compound  space group  system  theory  remark  E_vac − EF [eV]
Si₂CGe(112̄0) surface  R3m, No. 160  8.5 Å film  LDA  -  4.71
AgIn  -  (100)-oriented slab, about 7 Å thick (on the ordered crystal's own axes)  LDA  -  4.52
Pd₂Co₃NiO₆(100) surface  C2/m, No. 12  21.4 Å film  optB86b-vdW  -  5.30
MoGeSi(110) surface  I4mm, No. 107  9.2 Å film  rev-vdW-DF2  -  4.54
Ni2AlAs  Pmc21  (010) surface, 17.0 Å film  optB88-vdW  -  4.77
CoB  -  (010)-oriented slab, about 11 Å thick, with C for the outermost B  RPBE  doubtful  4.20
FeSi-type OsSi(001) surface  -  7.2 Å film  PBE  -  4.86
CuAuSn  I4/mmm  (001) surface, 19.2 Å film  LDA  -  4.69